{"compound": "Ta6Co16Si7 G phase", "method": "PBE", "energy of formation [eV per atom]": -0.58}
{"compound": "orthorhombic YScGaN3", "space_group": "Imm2, No. 44", "method": "r2SCAN", "remark": "doubtful: it includes the strain energy of another functional's geometry", "energy of formation [eV per atom]": -1.35}
{"compound": "Mn2Ni2N", "space_group": "Cmmm", "method": "PET-OMat-S (machine-learned potential)", "energy of formation [eV per atom]": -0.18}
{"compound": "orthorhombic WSnS4", "space_group": "Cmmm, No. 65", "method": "MACE-MPA-0 (machine-learned potential)", "remark": "doubtful: it relaxed to a cell whose proportions differ from the given one's by over 8%", "energy of formation [eV per atom]": -0.23}
{"compound": "rhombohedral HfSiC2", "space_group": "R3m, No. 160", "method": "LDA", "energy of formation [eV per atom]": -0.02}
{"compound": "rhombohedral ordered In0.2Ga0.8As", "space_group": "R3m, No. 160", "method": "PET-OMat-S (machine-learned potential)", "energy of formation [eV per atom]": -0.29}
{"compound": "orthorhombic YBi2", "space_group": "Cmce, No. 64", "method": "SevenNet-0 (machine-learned potential)", "energy of formation [eV per atom]": -0.60}
{"compound": "monoclinic ordered Sn0.5GeSi1.5N4", "space_group": "Pm, No. 6", "method": "PBE", "energy of formation [eV per atom]": -0.39}
{"compound": "trigonal Si3Sb4", "space_group": "P31c, No. 159", "method": "PET-OMat-S (machine-learned potential)", "energy of formation [eV per atom]": 0.30}
{"compound": "ordered W0.5Mo0.5S2", "system": "nanosheet", "method": "PBE", "remark": "doubtful: it includes the strain energy of another functional's geometry", "energy of formation [eV per atom]": -0.67}
{"compound": "rhombohedral ordered Cd0.6Mg0.4S", "space_group": "R3m, No. 160", "method": "PBE", "energy of formation [eV per atom]": -0.95}
{"compound": "MnFeNi2", "space_group": "P4/mmm", "method": "RPBE", "energy of formation [eV per atom]": -0.07}